Formula; Space group; Case; Theory; Remark; Result
PtPdTeSe3; Pc; (010) surface, 6.0 Å film; rev-vdW-DF2; -; work function 4.65 eV
(10-10)-oriented GaMg2 surface; R32; 4.6 Å film; HSE06 hybrid DFT; doubtful: it includes the strain energy of another functional's geometry; γ_surf 0.74 J m-2